Simulation summary

At the DD-r2SCANH level, NaH6PO6 in P212121, orthorhombic (under 7.5 GPa) shows a calculated band gap of 10.73 eV.
According to PBEsol+SOC, cubic perovskite PbBaO3 has a density of states within about 0.2 eV of the Fermi level of 0.351 states/eV per atom.
According to GAM, C6H4BrNO in P21 (remark: doubtful: it includes the strain energy of another functional's geometry) has a formation energy of -0.03 eV/atom.
According to SevenNet-0 (machine-learned potential), CrMo2N in P63/mmc, hexagonal has a volume of 12.2 Å³/atom.
According to PET-MAD-S 1.6 (machine-learned potential), Nb2AlC MAX phase in P63/mmc has a volume of 14.5 Å³/atom.
At the LDA level, NaCsI2O6 in Pm, monoclinic (remark: doubtful: it includes the strain energy of another functional's geometry) shows a formation energy of -1.22 eV/atom.
According to HSE06, In2Ni3Pd2 in C2/m, monoclinic (+3% [100]/[010] shear strain) has a density of states within about 0.2 eV of the Fermi level of 0.390 states/eV per atom, an energy relative to the unstrained cell of 2.367 meV/atom and a shear stress of 1.791 GPa.
According to r2SCAN, SiO2 in P6322 (-1.6% uniaxial strain along [0001]) has a hole mass (harmonic mean over directions) of 1.645 m_e, an energy relative to the unstrained cell of 2.975 meV/atom and a uniaxial stress, positive in tension of -3.666 GPa.
According to r2SCAN, orthorhombic perovskite MgTiO3 in Pnma has an electron effective mass of 0.99 m_e.
At the r2SCAN level, CSi4 in I-4m2 shows a density of 2.623 g/cm³, a mean distance to the nearest neighbour of 2.125 Å, a lattice constant a of 3.519 Å, a lattice constant c of 25.43 Å and a mean distance from the C site to its 4 nearest neighbours of 2.026 Å.
At the rVV10 level, TiHfTe4 in C2/m, monoclinic shows a formation energy of -0.69 eV/atom.
According to r2SCAN, In4LiCo2Ti4 in P2/m, monoclinic has a density of 6.667 g/cm³, a mean distance to the nearest neighbour of 2.549 Å, a lattice constant a of 7.351 Å, a lattice constant b of 3.072 Å, a lattice constant c of 8.556 Å and a β of the conventional cell of 91.18 °.